Calculated properties

crystal & symmetry & theory & RPA energy release (−ΔE) for the H2 uptake reaction [eV per molecule] \\
\hline
Y4Si3 & I-43d & the RPA on a reaction (on r2SCAN's orbitals) & 1.89 \\